Computed values

Formula & Case & Functional & Remark & Result \\
\hline
α-cristobalite SiO$_{2}$(101) with a single-silanol density of 4.9 nm⁻² & reaction O-WF5* + AcOH → O-WF4(OAc)* + HF (co-reactant's ligand exchange; following O-H* + WF6 → O-WF5* + HF; the grafted W is bonded to one O of the surface), lateral cell size 1.63 nm² & RPBE//r2SCAN+rVV10 & r2SCAN+rVV10 missed its lab check on barriers; a lower path may exist & ΔE‡ relative to the adsorbed reactants 1.34 eV; transition-state energy relative to the separated reactants 1.09 eV; backward activation energy from the adsorbed product complex 0.48 eV; overall E$_{a}$ (max. rise from any state to a later state, incl. desorption) 1.34 eV \\
organosilicate glass (SiCOH) with one methyl group to each Si (modelled as Si22C22O33H66) & reaction Si-O + CH3OH → Si-OCH3 + H-O of one molecule with one Si-O bond, at the bond with the lowest transition state found & rev-vdW-DF2 on r2SCAN+rVV10 geometries & barely checked against measurements; the glass is a bond-switching model; probably about 0.2 eV too low, to judge by coupled cluster on molecules & activation energy relative to the molecule's lowest-energy state next to the bond 1.40 eV \\
fivefold-coordinated site on ScF$_{3}$(100) & ligand transfer F* + Al(C2H5)3 → C2H5* + AlF(C2H5)2, which hands C2H5 to a top Sc atom (originally bonded to 5 F), A = 1.62 nm² per surface cell & r2SCAN+rVV10 & this method missed its lab check on barriers; no saddle was found; the product has a lower form & reaction barrier with respect to the adsorbed reactant 3.35 eV \\
clean InN(10-10) surface & reaction CBr4(g) → CBr3* + Br* (dissociative adsorption; CBr3 goes to the In atom and Br to the N atom) at two bonded surface atoms (bare In and bare N), lateral cell area of 1.61 nm² & HSE06-D3(BJ)//r2SCAN+rVV10 & r2SCAN+rVV10 missed its lab check on barriers & activation energy with respect to the adsorbed reactant 0.63 eV; transition-state energy relative to the separated reactants -0.71 eV; E$_{a}$,rev 1.53 eV \\
clean alpha-Al$_{2}$O$_{3}$ (1-102) & etch step (*Cl)2(*O)2AlCl → the surface without it + AlCl3(g) (AlCl3 leaving; once the site has reacted with 3 HCl), 1.22 nm² slab model & r2SCAN+rVV10 & not checked against measurements; a lower path may exist; the products lie above the transition state; the saddle covers only part of the step & ΔE‡ 0.25 eV \\
β-Si$_{3}$N$_{4}$(0001) slab capped with 6.0 NH$_{2}$/nm² and 6.0 NH/nm² & etch step (*N)ZrF3 + HF(g) + H2O(g) → *NH + H2O(g) + ZrF4(g) (HF breaking the last Zr-N back bond, with H2O as the proton's relay; once the site has reacted with 2 HF; Zr in place of the reacting Si atom; the site also has a dative bond to *NH2), 1.50 nm² slab model & r2SCAN+rVV10 & this method missed its lab check on barriers; a higher saddle may lie on the way & reaction barrier measured from the adsorbed initial state 1.05 eV; transition-state energy relative to the separated reactants -0.58 eV; backward barrier from the surface-bound products 1.74 eV; overall E$_{a}$ (max. rise from any state to a later one, incl. desorption) 2.66 eV \\
InF$_{3}$(01-12) surface & ligand transfer F* + SiCl(CH3)3 → Cl* + SiF(CH3)3, which hands Cl to a top In atom (originally bonded to 6 F), A = 1.17 nm² per surface cell & ωB97M-V//r2SCAN+rVV10 & r2SCAN+rVV10 missed its lab check on barriers & reaction barrier with respect to the adsorbed reactant 0.28 eV; transition-state energy relative to the separated reactants -0.18 eV; backward barrier from the adsorbed product state 1.12 eV \\
Ge(001) 2×1 surface without co-adsorbates & reaction Si2H5* → SiH2* + SiH3* (decomposition of an adsorbed fragment; the group's SiH3 moves to a surface Ge atom that is bonded to its site, and its Si atom bonds to a surface Ge atom that is bonded to its site) at neighbouring atoms of two dimers in one row (Ge-Si2H5 and Ge-H), lateral cell area of 2.56 nm² & rev-vdW-DF2//r2SCAN+rVV10 & r2SCAN+rVV10 missed its lab check on barriers; a state with two lone dangling bonds may have a lower, spin-polarized form & barrier height 0.52 eV; E$_{a}$,rev 0.47 eV \\
hydroxylated m-HfO$_{2}$(-111) slab carrying 2.3 terminal OH and 2.3 bridging OH groups per square nanometre & reaction O-H* + InCp → O-In* + CpH (first ligand exchange), lateral cell size 1.31 nm² & HSE06-D3(BJ)//r2SCAN+rVV10 & r2SCAN+rVV10 missed its lab check on barriers; other bonds change too & ΔE‡ relative to the adsorbed reactants 0.84 eV; transition-state energy relative to the separated reactants -0.10 eV; backward activation energy from the adsorbed product complex 0.56 eV; overall E$_{a}$ (max. rise from any state to a later state, incl. desorption) 0.95 eV \\
otherwise clean GaN(10-10) surface & reaction GeH4(g) + NH2* → NH(GeH3)* + H2(g) (exchange with a surface group; the two bonds swap partners) at a surface Ga atom, N-H at a neighbouring site, 1.32 nm² periodic surface cell & RPBE//r2SCAN+rVV10 & not checked against measurements & activation energy from an intermediate 0.95 eV; transition-state energy relative to the separated reactants 0.61 eV; activation energy of the reverse reaction starting from an intermediate 0.71 eV \\
bare amorphous InGaZnO4 & reaction AlMe2(OiPr) → AlMe(OiPr)* + Me* (dissociative adsorption), 1.16 nm² cell & HSE06-D3(BJ)//r2SCAN+rVV10 & r2SCAN+rVV10 missed its lab check on barriers; a lower path may exist; one patch of a glass that a learned potential made & ΔE‡ relative to the adsorbed reactants 0.42 eV; transition-state energy relative to the separated reactants -2.99 eV; E$_{a}$,rev 0.12 eV \\
glassy SrTiO$_{3}$ & reaction Sr-O + H2 → Sr-H + H-O of one molecule with one Sr-O bond, for the bond with the lowest-energy transition state found & r2SCAN on r2SCAN+rVV10 geometries & barely checked against measurements; a learned potential made the glass; probably about 0.2 eV too low, to judge by coupled cluster on molecules; the search is unsure in glasses with a metal; reducing the cations instead may be far more favourable; the attacked bond doesn't fully break; includes the molecule's move from another atom, where it may react more easily & activation energy relative to the molecule's lowest-energy state next to the bond 0.25 eV \\
glassy Nb$_{2}$O$_{5}$ & reaction Nb-O + CH3OH → Nb-OCH3 + H-O of one molecule with one Nb-O bond, attack at the Nb of one NbO5 unit, 1.83 Å bond taken as typical, leaving O shared by 2 Nb with a bridging angle of 136° & rev-vdW-DF2 on r2SCAN+rVV10 geometries & barely checked against measurements; a learned potential made the glass; other bonds change too; probably about 0.2 eV too low, to judge by coupled cluster on molecules; the search is unsure in glasses with a metal; includes the molecule's move from another atom, where it may react more easily; the attacked bond doesn't fully break; the search may have missed a lower form & activation energy relative to the molecule's lowest-energy state next to the bond 0.98 eV \\
chlorinated rutile TiO2(110), with 2.6 terminal Cl and 2.6 bridging Cl per nm² & etch step *TiCl2 + *O + HF(g) + HF(g) → *TiCl2-F + *O-H + HF(g), where F is shared with Ti (HF splitting its H-F bond over TiCl2 and O, with a second HF as the proton's relay), at a site where one Ti atom starts bonded to O at 1.83, O at 1.84, O at 1.96, O at 2.01, Cl at 2.47, Cl at 2.50 Å, 1.15 nm² cell & r2SCAN+rVV10 & not checked against measurements; a barrierless path may exist; a higher saddle may lie on the way; includes the strain of a crowded layer; sensitive to the slab's thickness; the barrier may be largely the molecule's release from another site; the saddle covers only a later part of the step & reaction barrier with respect to the adsorbed reactant 1.69 eV; transition-state energy relative to the separated reactants -0.28 eV \\
glassy LaAlO$_{3}$ & reaction Al-O + NH3 → Al-NH2 + H-O of one molecule with one Al-O bond, one site chosen for a low-lying TS, bond length 1.78 Å, attacked Al neighbors: 4 O, leaving O neighbors: 2 Al + 2 La, angles to the bond: 99°, 109°, 136° & r2SCAN+rVV10 & barely checked against measurements; a learned potential made the glass; other bonds change too; probably about 0.2 eV too low, to judge by coupled cluster on molecules; the search is unsure in glasses with a metal & activation energy relative to the molecule's lowest-energy state next to the bond 0.32 eV \\
Si(100)-(2×1):H with one H per dimer atom & etch step (*Si)2(*SiH)SiBr + Br2(g) → (*Si)2SiBr2 + *SiHBr (Br2 breaking the Si-Si dimer bond), 1.18 nm² slab model & HSE06-D3(BJ)//r2SCAN+rVV10 & r2SCAN+rVV10 missed its lab check on barriers; a lower path may exist; for an etchant aimed at that atom, though a free one may go elsewhere & reaction barrier measured from the adsorbed initial state 0.59 eV; transition-state energy relative to the separated reactants 0.14 eV; overall activation barrier ΔE‡ (largest uphill difference between any state and a subsequent one) 0.59 eV \\
otherwise hydrogen-covered silicon (001)-(2×1) surface with SB steps in the rebonded configuration & reaction Cl* + H* → HCl(g) (recombinative desorption) at the two atoms of the upper terrace's last dimer (Ge-Cl and Ge-H), lateral cell area of 4.73 nm² & r2SCAN+rVV10 & this method missed its lab check on barriers; no saddle was found & barrier height 2.18 eV \\
bare GaSb(110) & etch step NF3(g) → F (on 1 Ga) + NF2 (on 1 Sb) (NF3 breaking its N-F bond), 1.58 nm² cell & HSE06-D3(BJ)//r2SCAN+rVV10 & not checked against measurements & reaction barrier measured from the adsorbed initial state 0.28 eV; transition-state energy relative to the separated reactants 0.13 eV; E$_{a}$,rev 2.09 eV; overall activation barrier ΔE‡ (largest uphill difference between any state and a subsequent one) 0.28 eV \\
Pt(111), with a quarter layer of O in fcc hollows (2×2) & etch step *Pt + *OH + HBr(g) → *Pt-Br + H2O(g) (HBr turning OH into H2O; once the site has reacted with 1 HBr), 1.07 nm² cell & r2SCAN+rVV10 & not checked against measurements; no saddle was found; the barrier from the intact adsorbed state is unknown & E$_{a}$ from the initial state of the path 0.00 eV \\
adsorbate-free MgO(100) & ligand transfer O* + BF3 → O-BF2* + F*, which hands F to a top Mg atom (originally bonded to 5 O), A = 1.41 nm² per surface cell & rev-vdW-DF2//r2SCAN+rVV10 & not checked against measurements; a lower path may exist; the saddle may be that of another motion & reaction barrier with respect to the adsorbed reactant 2.05 eV; transition-state energy relative to the separated reactants 0.10 eV; reverse reaction barrier 0.05 eV \\
adsorbate-free GaAs(001)-β2(2×4) & reaction PH3(g) → PH2* + H* (dissociative adsorption) at the two atoms of one dimer (bare As and bare As), at a top dimer, A$_{cell}$ = 2.55 nm² & ωB97M-V//r2SCAN+rVV10 & r2SCAN+rVV10 missed its lab check on barriers & E$_{act}$, greatest rise from an energy minimum to a first-order saddle point 1.84 eV \\
bare InAs(110) & reaction WF6 → WF5* + F* (dissociative adsorption), 1.57 nm² cell & HSE06-D3(BJ)//r2SCAN+rVV10 & r2SCAN+rVV10 missed its lab check on barriers & activation energy with respect to the adsorbed reactant 0.80 eV; transition-state energy relative to the separated reactants 0.12 eV; E$_{a}$,rev 0.34 eV; E$_{a}$,overall (largest energy increase from any state to a later one) 0.80 eV \\
amorphous Y2Si2O7 & reaction Si-O + NH3 → Si-NH2 + H-O of one molecule with one Si-O bond, at one 1.64 Å bond picked as typical, with the attacked Si bonded to 4 O, and the leaving O to 1 Si and 2 Y at angles of 121° and 128° to the bond & PBE0-D3(BJ) on r2SCAN+rVV10 geometries & barely checked against measurements; a learned potential made the glass; other bonds change too; probably about 0.2 eV too low, to judge by coupled cluster on molecules; the search is unsure in glasses with a metal; the highest of 4 saddles; the H passes by way of another atom; includes the molecule's move from another atom, where it may react more easily; a higher saddle may lie on the way & activation energy relative to the molecule's lowest-energy state next to the bond 2.47 eV \\
F-covered Au(111) (3.4 F atoms per nm² on the terrace) & etch step *AuF + *F → AuF2(g) (the Au is an adatom, and takes F from the terrace), A = 1.16 nm² per surface cell & r2SCAN+rVV10 & not checked against measurements & activation barrier from an intermediate 0.35 eV; backward barrier from the adsorbed product state 0.93 eV \\
fluorinated bixbyite In2O3(111), with 3.4 F per nm² & ligand transfer F* + AlCl(CH3)2 → CH3* + AlFCl(CH3), which hands CH3 to a top In atom (originally bonded to 3 O and 3 F; already with 2 CH3 in place of as many F; already 2.7 Å from its original site), 1.78 nm² cell & ωB97M-V//r2SCAN+rVV10 & r2SCAN+rVV10 missed its lab check on barriers; the barrier may be largely the molecule's release from another site; the reagent may bind far more strongly at the surface's O & reaction barrier with respect to the adsorbed reactant 1.59 eV \\
LiF(100) & ligand transfer F* + SiI4 → I* + SiFI3, which hands I to a top Li atom (originally bonded to 5 F), 1.18 nm² cell & HSE06-D3(BJ)//r2SCAN+rVV10 & r2SCAN+rVV10 missed its lab check on barriers & reaction barrier with respect to the adsorbed reactant 0.95 eV; transition-state energy relative to the separated reactants -0.03 eV; backward barrier from the adsorbed product state 0.22 eV \\
otherwise clean InP(110) surface & reaction In(CH3)2* → InCH3* + CH3* (decomposition of an adsorbed fragment; the group's CH3 moves to a surface In atom that is bonded to its site, and its In atom bonds to a surface In atom that is bonded to its site) at two bonded surface atoms (In-CH3 and P-In(CH3)2), lateral cell area of 1.47 nm² & RPBE//r2SCAN+rVV10 & r2SCAN+rVV10 missed its lab check on barriers; the surface rearranged as it relaxed & activation barrier relative to the start of the reaction pathway 0.58 eV; E$_{a}$,rev 0.38 eV \\
bare Ru(0001) & etch step CHF3(g) → CHF2 (on 2 Ru) + F (on 1 Ru) (CHF3 breaking its C-F bond), 1.01 nm² cell & r2SCAN+rVV10 & not checked against measurements; a lower path may exist; its electronic state is in doubt & reaction barrier with respect to the adsorbed reactant 1.67 eV; transition-state energy relative to the separated reactants 1.40 eV; reverse reaction barrier 2.19 eV; E$_{a}$,overall (largest rise from any state to a later one) 1.67 eV \\
β-ZrF$_{4}$(100) with one added ZrF$_{4}$ unit & ligand transfer F* + SiCl3(CH3) → Cl* + SiFCl2(CH3), which hands Cl to the added Zr atom (originally bonded to 6 F), A = 1.54 nm² per surface cell & rev-vdW-DF2//r2SCAN+rVV10 & r2SCAN+rVV10 missed its lab check on barriers & reaction barrier with respect to the adsorbed reactant 0.63 eV; transition-state energy relative to the separated reactants 0.21 eV; backward barrier from the adsorbed product state 0.78 eV; overall activation barrier including product desorption (maximum energy increase from any state to a subsequent one) 0.63 eV \\
clean AlSb(110) surface & reaction GaCl3(g) → GaCl2* + Cl* (dissociative adsorption; GaCl2 goes to the Sb atom and Cl to the Al atom) at two bonded surface atoms (bare Al and bare Sb), lateral cell area of 1.61 nm² & HSE06-D3(BJ)//r2SCAN+rVV10 & r2SCAN+rVV10 missed its lab check on barriers; the saddle may be that of another motion & activation energy with respect to the adsorbed reactant 0.54 eV; transition-state energy relative to the separated reactants -2.21 eV \\
clean Ge(001)-2×1 & reaction AsH3(g) → AsH2* + H* (dissociative adsorption; AsH2 goes to the B atom and H to the Ge atom) at the two atoms of one dimer (bare Ge and bare B), 2.56 nm² cell & rev-vdW-DF2//r2SCAN+rVV10 & r2SCAN+rVV10 missed its lab check on barriers & activation energy with respect to the adsorbed reactant 0.58 eV; transition-state energy relative to the separated reactants -0.11 eV; E$_{a}$,rev 1.22 eV \\
monoclinic ZrO$_{2}$(-111) hydroxylated to 4.5 bridging OH/nm² & reaction O-H* + AlEt3 → O-AlEt2* + C2H6 (first ligand exchange), lateral cell size 1.33 nm² & RPBE//r2SCAN+rVV10 & r2SCAN+rVV10 missed its lab check on barriers & ΔE‡ relative to the adsorbed reactants 0.80 eV; transition-state energy relative to the separated reactants 0.40 eV; backward activation energy from the adsorbed product complex 2.37 eV \\